4H-silicon carbide in P6$_3$mc, no. 186, C–Cl complex ($\mathrm{C_{Si}}$–$\mathrm{Cl_{C}}$), 4H polytype, charge +2, spin 1/2, on the hexagonal site of Si and the quasi-cubic site of C, about Cs symmetry, nucleus: C with 3 C at 1.56 to 1.57 Å, part of the defect and with the most spin | HSE | isotropic HFCC for ¹³C 103 MHz | b(¹³C) (where A∥ = a + 2b) 61.0 MHz | spin density integrated over the atom's Voronoi cell 0.572 electrons | site-projected net spin of s character (PAW sphere) 0.026 electrons | integrated p spin density inside the atomic PAW sphere 0.332 electrons
diamond (carbon), substitutional Be, charge +1, spin 3/2, about Td symmetry, nucleus: C with 4 C at 1.51 to 1.55 Å, 2.53 Å from the atom with the most spin, mean of 12 alike | HSE | isotropic HFCC for ¹³C -2.04 MHz | b(¹³C) (where A∥ = a + 2b) 1.30 MHz | spin density integrated over the atom's Voronoi cell 0.025 electrons | integrated p spin density inside the atomic PAW sphere 0.017 electrons